BaAu2As4 (Fddd) | r2SCAN+rVV10 | C11: 91.2 GPa | C12: 60.2 GPa | C13: 35.1 GPa | C22: 64.6 GPa | C23: 19.1 GPa | C33: 62.4 GPa